First-principles data

Calculations on CH2OH adsorbed on Rh(111) precovered with 1.3 acac per nm² (1.57 nm² cell, acac: acetylacetonate) with optB88-vdW//rev-vdW-DF2 (remark: the same calculation in rev-vdW-DF2 missed its lab check on clean surfaces) yield a formation energy (against CH4(g), H2O(g) and H2(g)) of 0.81 eV.
Calculations on NH2NH adsorbed on Ir(111) with an Cl precoverage of 7.8 nm⁻² (periodic surface cell of 1.03 square nanometres) with r2SCAN+rVV10//rev-vdW-DF2 (remark: the same calculation in rev-vdW-DF2 missed its lab check on clean surfaces; the search may have missed a lower arrangement of the layer) yield a formation energy (against NH3(g) and H2(g)) of 0.73 eV and a change in adsorption energy from the clean surface (positive if weaker) of 0.45 eV.
With optB88-vdW//rev-vdW-DF2, we obtain for CH3CH2O adsorbed on Mo(110) precovered with 2.3 (EtCp) per nm² (1.75 nm² cell) (remark: the same calculation in rev-vdW-DF2 missed its lab check on clean surfaces) a formation energy (against CH4(g), H2O(g) and H2(g)) of -0.08 eV.